First-principles data

PtIrF8 (platinum iridium fluoride) (P-1, No. 2); r²SCAN; mass density: 7.10 g/cm³; energy above the convex hull of competing phases: 60 meV atom⁻¹; cohesive energy: 3.43 eV/atom
Cu2IrO3 (copper iridium oxide) (C2/m, No. 12); r²SCAN; mass density: 8.64 g/cm³; energy above the convex hull of competing phases: 114 meV atom⁻¹; cohesive energy: 4.54 eV/atom; density of states at the Fermi energy: 0.31 per eV per atom